Q: What does PBEsol give for hexagonal Cu10HfSr in P6/mmm (under biaxial strain of +1.5% in the (10-10) plane, other dimensions fixed)?
A: The mean NN distance is 2.535 angstrom, the shortest Hf–neighbor distance in the first coordination shell is 2.849 angstrom and the maximum first-shell bond length around hafnium is 3.205 angstrom.

Q: What does PBEsol give for a 2D sheet of Al2SeS?
A: The mean NN distance is 2.380 angstrom, the separation of the outermost nuclei along the surface normal is 4.837 angstrom, the lattice constant a is 3.629 angstrom and the ⟨d⟩ from the Al site to its 4 NNs is 2.431 angstrom.

Task: estimate the PBE result for a sheet of BiSbIBr5 (+0.75% biaxial strain in its plane).
Answer: mean NN distance 2.879 angstrom, separation of the outermost nuclei along the surface normal 3.538 angstrom, shortest Sb–neighbor distance in the first coordination shell 2.818 angstrom and maximum first-shell bond length around antimony 3.053 angstrom

Task: estimate the PBE+D3(BJ) result for hexagonal GaHgTe2 in P-6m2 (fixed InGaTe2 cell).
Answer: mean NN distance 2.699 angstrom and ⟨d⟩ from the Hg site to its 4 NNs 2.819 angstrom

Q: What does rev-vdW-DF2 give for WMo3O12 in Pm (+2% biaxial strain in the (001) plane, other dimensions held)?
A: The mean NN distance is 1.783 angstrom, the shortest Mo–neighbor distance in the first coordination shell is 1.681 angstrom and the maximum first-shell bond length around molybdenum is 2.209 angstrom.

Q: What does PBEsol give for orthorhombic CoTiSi in Pnma ([100]–[010] shear strain: +3.6%)?
A: The mean NN distance is 2.351 angstrom, the shortest Co–neighbor distance in the first coordination shell is 2.253 angstrom and the maximum first-shell bond length around cobalt is 2.321 angstrom.

Q: What does PBEsol give for cubic Co7Hf4Ge6 in Im-3m (fixed Ti4Co7Ge6 cell)?
A: The mean NN distance is 2.432 angstrom and the ⟨d⟩ from the Hf site to its 12 NNs is 2.699 angstrom.

Task: estimate the PBEsol result for rhombohedral NiIrV2Si2 in R3m (fixed V2CoNiSi2 cell).
Answer: mean NN distance 2.283 angstrom and ⟨d⟩ from the Ir site to its 8 NNs 2.378 angstrom

Task: estimate the PBEsol result for orthorhombic Cu3Ba2YO7 in Pmmm (+2% strain along [100], no Poisson relaxation).
Answer: mean NN distance 2.091 angstrom, shortest Ba–neighbor distance in the first coordination shell 2.752 angstrom and maximum first-shell bond length around barium 2.984 angstrom

Task: estimate the PBE result for rhombohedral AlGaO3 in R-3 (+2.4% strain along [0001], no Poisson relaxation).
Answer: mean NN distance 1.913 angstrom, shortest Ga–neighbor distance in the first coordination shell 1.946 angstrom and maximum first-shell bond length around gallium 2.155 angstrom

Task: estimate the PBE+D3(BJ) result for MoSSe in P-3m1 (-4.5% biaxial strain in the (0001) plane, other dimensions held).
Answer: mean NN distance 2.415 angstrom, shortest Mo–neighbor distance in the first coordination shell 2.372 angstrom and maximum first-shell bond length around molybdenum 2.499 angstrom

Task: estimate the PBE result for monoclinic Hf2PbSiO8 in P2 (fixed SnHf2SiO8 cell).
Answer: mean NN distance 1.906 angstrom and ⟨d⟩ from the Pb site to its 6 NNs 2.145 angstrom

Q: What does PBEsol give for rhombohedral SnMgN2 in R3m (under biaxial strain of +3% in the (11-20) plane, other dimensions fixed)?
A: The mean NN distance is 2.072 angstrom, the shortest Mg–neighbor distance in the first coordination shell is 2.097 angstrom and the maximum first-shell bond length around magnesium is 2.234 angstrom.

Task: estimate the PBE+D3(BJ) result for rhombohedral YLaGeI2 in R3m (under biaxial strain of +3% in the (0001) plane, other dimensions fixed).
Answer: mean NN distance 3.097 angstrom, shortest La–neighbor distance in the first coordination shell 3.049 angstrom and maximum first-shell bond length around lanthanum 3.297 angstrom

Q: What does PBEsol give for cubic RuFe in Pm-3m (under biaxial strain of +2% in the (001) plane, other dimensions fixed)?
A: The mean NN distance is 2.564 angstrom, the shortest Ru–neighbor distance in the first coordination shell is 2.564 angstrom and the maximum first-shell bond length around ruthenium is 2.564 angstrom.

Q: What does PBEsol give for monoclinic RbCsGe2Cl6 in Pm (+1.6% strain along [100], no Poisson relaxation)?
A: The mean NN distance is 2.548 angstrom, the shortest Ge–neighbor distance in the first coordination shell is 2.329 angstrom and the maximum first-shell bond length around germanium is 2.338 angstrom.